{"formula": "radium rhodium oxide (Ra₃RhO₆)", "sg": "C2/m", "xc": "DFT (r2SCAN)", "nearest neighbours (Rh–O) [Å]": 1.93, "nearest neighbours (Ra–O) [Å]": 2.62}
{"formula": "nickel palladium phosphide (NiPd₃P₂)", "sg": "Ibam", "xc": "DFT (r2SCAN)", "nearest neighbours (Ni–P) [Å]": 2.26, "nearest neighbours (Pd–P) [Å]": 2.29}
{"formula": "ClFHRb₃", "sg": "P2₁/m", "xc": "r²SCAN+rVV10", "nearest neighbours (Rb–F) [Å]": 2.69, "nearest neighbours (Rb–H) [Å]": 3.00, "nearest neighbours (Rb–Cl) [Å]": 3.28}
{"formula": "La3AuGe", "sg": "P-1", "xc": "DFT (r2SCAN)", "nearest neighbours (Au–Ge) [Å]": 2.95, "nearest neighbours (La–Au) [Å]": 3.11, "nearest neighbours (La–Ge) [Å]": 3.16}
{"formula": "intermetallic Zr₂Au", "sg": "C2/m", "xc": "DFT (r2SCAN)", "nearest neighbours (Zr–Au) [Å]": 2.91}
{"formula": "At₆Cs₂Te", "sg": "Fm3̄m", "xc": "r²SCAN+rVV10", "nearest neighbours (Te–At) [Å]": 3.05, "nearest neighbours (Cs–At) [Å]": 4.23}
{"formula": "intermetallic Y₂Pt₉Bi", "sg": "P4/mmm", "xc": "DFT (r2SCAN)", "nearest neighbours (Pt–Pt) [Å]": 2.88, "nearest neighbours (Y–Pt) [Å]": 2.88, "nearest neighbours (Pt–Bi) [Å]": 2.90}
{"formula": "intermetallic Ti₂CoZn", "sg": "P4/mmm", "xc": "DFT (r2SCAN)", "nearest neighbours (Ti–Co) [Å]": 2.59, "nearest neighbours (Ti–Zn) [Å]": 2.71}
{"formula": "CdP15", "sg": "P-1", "xc": "r²SCAN+rVV10", "nearest neighbours (P–P) [Å]": 2.18, "nearest neighbours (Cd–P) [Å]": 2.54}
{"formula": "C₂₆H₂₂Cu₃N₈O₁₀", "sg": "P1̄", "xc": "r²SCAN+rVV10", "nearest neighbours (O–H) [Å]": 0.97, "nearest neighbours (C–H) [Å]": 1.08, "nearest neighbours (C–O) [Å]": 1.24, "nearest neighbours (C–N) [Å]": 1.33, "nearest neighbours (C–C) [Å]": 1.38, "nearest neighbours (Cu–N) [Å]": 1.92}
{"formula": "intermetallic V₇Ni₆", "sg": "R3̄m", "xc": "DFT (r2SCAN)", "nearest neighbours (Ni–Ni) [Å]": 2.30, "nearest neighbours (V–V) [Å]": 2.30, "nearest neighbours (V–Ni) [Å]": 2.38}
{"formula": "intermetallic Sc₂Fe₃Ir", "sg": "R3̄m", "xc": "DFT (r2SCAN)", "nearest neighbours (Fe–Fe) [Å]": 2.50, "nearest neighbours (Fe–Ir) [Å]": 2.56, "nearest neighbours (Sc–Ir) [Å]": 2.93}
{"formula": "IMo₃S₃", "sg": "R3̄", "xc": "DFT (r2SCAN)", "nearest neighbours (Mo–S) [Å]": 2.42, "nearest neighbours (Mo–I) [Å]": 2.80}
{"formula": "intermetallic Sr₂In₂Bi₃", "sg": "C2/m", "xc": "r²SCAN+rVV10", "nearest neighbours (In–Bi) [Å]": 2.93, "nearest neighbours (Sr–Bi) [Å]": 3.40}
{"formula": "half-Heusler LuPdBi", "sg": "F-43m", "xc": "DFT (r2SCAN)", "nearest neighbours (Lu–Pd) [Å]": 2.86, "nearest neighbours (Pd–Bi) [Å]": 2.86}
{"formula": "manganese nickel germanide (MnNi₆Ge)", "sg": "P4/mmm", "xc": "DFT (r2SCAN)", "nearest neighbours (Mn–Ni) [Å]": 2.50, "nearest neighbours (Ni–Ge) [Å]": 2.50, "nearest neighbours (Ni–Ni) [Å]": 2.50}